First-principles data

formula & case & theory & unit-cell parameter a [Å] & mean nearest-neighbor separation [Å] & vertical height h between the lowest and highest atoms [Å] & center-to-center interlayer distance [Å] \\
\hline
GST124 & two-dimensional structure, parallel bilayer, Te-on-Te stacking & rev-vdW-DF2 & 4.237 & 2.980 & 26.16 & 15.03 \\
GeSb$_{2}$Se$_{4}$ & two-dimensional structure, bilayer, 180° twist, Se on top of Se & rev-vdW-DF2 & 3.992 & 2.786 & 24.65 & 14.14 \\